Compound  System  Functional  Remark  Electron affinity [eV]
SnSSe  2D slab  DFT (PBEsol)  -  5.43
InTe  2D slab, on the lattice of InSe  DFT (PBE)  -  3.61
Ge5SiP6  2D slab, +4.8% biaxial strain in its plane  DFT (PBEsol)  -  4.48
W2S3Te  2D slab  DFT (PBE)  doubtful  3.31